Simulation summary

Formula & Space group & Method & Result \\
\hline
CoPt$_3$ & I4/mmm & PBEsol+DMFT & long-time d-shell moment in the paramagnet (maximum over sites) 1.485 μ_B; max. instantaneous d moment 1.861 μ_B; quasi-particle mass in units of the bare band mass 2.494 \\
Bi$_2$ScS$_4$I & C2/m & PET-MAD-S 1.6 (machine-learned potential) & incompressibility 33 GPa \\